When the ordered Sn<sub>0.5</sub>Si<sub>0.5</sub>O<sub>2</sub>(010) surface (Cmmm) (thickness t = 13.0 Å) is calculated with DFT (PBE), the E<sub>vac</sub> − E<sub>VBM</sub> is 7.26 eV.
When the (11-20) surface of RbAsF6 (R-3) (7.6 Å film) is calculated with r2SCAN meta-GGA, the E<sub>vac</sub> − E<sub>VBM</sub> is 9.98 eV.